DFT results

Fe$_4$Mn$_3$LaO$_{12}$ in Im$\bar{3}$ by r²SCAN+U => shear modulus of elasticity 101 GPa, Young's modulus 260 GPa
AlZnAu$_2$ in P4mm by r²SCAN => shear modulus of elasticity 40 GPa, Young's modulus 106 GPa
Pb2Se5 in P1 by r²SCAN+rVV10 => shear modulus of elasticity 16 GPa, Young's modulus 41 GPa
Mn$_3$Cu$_2$O$_8$ in C2/m by r²SCAN+U => shear modulus of elasticity 75 GPa, Young's modulus 194 GPa